Within r²SCAN+rVV10, Ge11 Si3 Sn2 (Pm) is found to have an energy of mixing from Sn5Ge11 and Si5Ge11 in the Pm structure of 24.15 meV/atom.